Simulation summary

polar orthorhombic (Pca21) Hf0.5Zr0.5O2 with La on 6.25% of the cation sites, Ce on 3.12% of the cation sites and compensating vacancies on 1.56% of the O sites (stress-free, one quasi-random Zr15Hf14La2CeO63 cell, uniform polarization reversal through the tetragonal structure) was studied in r2SCAN (remark: the same calculation in r2SCAN+rVV10 missed its lab check; the tetragonal structure is distorted; real films switch at far lower fields), where its intrinsic switching field from the maximum slope of the energy path, forward equals 16.0 MV/cm and its backward intrinsic coercive field (maximum-slope estimate from the switching path) equals 9.5 MV/cm.
Within r2SCAN, Al on Hf's site next to Si on Hf's site in HfZrO4 in Pc (polar orthorhombic phase, Hf and Zr in alternate (001) planes, charge -1, C1 symmetry, local vibrational mode: the 2nd highest of 3, mainly a stretch of O-Si) is found to have a normalized kinetic energy distribution (KED) weight in the mode for a neighboring O atom 1.65 Å away from the defect's Si of 0.53, a normalized kinetic energy distribution (KED) weight in the mode for a neighboring O atom 1.64 Å away from the defect's Si of 0.22, a fraction of the mode's kinetic energy localized on the defect's Si atom of 0.17 and a normalized kinetic energy distribution (KED) weight in the mode for a neighboring O atom 1.68 Å away from the defect's Si of 0.03.
Within r²SCAN ΔSCF, an In atom (with a share of the trapped electrons; neighbours O at 2.15, 2.23, 2.25 and 2.31 Å; nearest metal Ga at 2.74 Å; 1.59 Å from the defect) at an O vacancy (charge 0; the missing O was bonded to 1 In and 2 Ga; nearest metals In at 1.6 Å, Ga at 1.7 Å, Ga at 2.4 Å, Ga at 3.2 Å and Ga at 3.7 Å) in amorphous InGaO_x (In/Ga = 1/2) (remark: not checked against measurements; a learned potential made the glass) is found to have an In 3d core-level shift (CLS) from the mean In binding energy in the pristine film of -0.15 eV.
Within HSE06 ΔSCF on r²SCAN+rVV10 geometries, a C atom (in a molecule with no bond to the surface; bonded to H, 2 C and Hf; one of 8 alike) of intact adsorbed Hf(MeCp)2Me(OMe) on (101)-oriented α-cristobalite SiO₂ with surface concentrations of 2.4 × 10¹⁴ OSi(CH3)3/cm² and 2.4 × 10¹⁴ OH/cm² (surface coverage 0.61 nm⁻²) (remark: not checked against measurements; one of several forms of this termination) is found to have a core-level C 1s binding-energy shift (relative to C bonded to H, 2 C and Hf in gaseous Hf(MeCp)2Me(OMe), a mean over 8 such atoms) of -0.80 eV.